- HfSiO4 (I41/amd), Cu on Hf's site, charge +1, spin 2, about C1 symmetry, nucleus: O with 1 Si at 1.64 Å, 1 Cu at 1.93 Å and 1 Hf at 2.16 Å, 1.93 Å from the atom with the most spin: HSE06 (remark: a lower, rearranged state exists) principal component of A(¹⁷O) with the smallest absolute value -0.04 MHz, ¹⁷O principal hyperfine coupling constant (middle by magnitude) -0.31 MHz, principal component of A(¹⁷O) with the largest absolute value -42.0 MHz, A_iso^core(¹⁷O) 11.3 MHz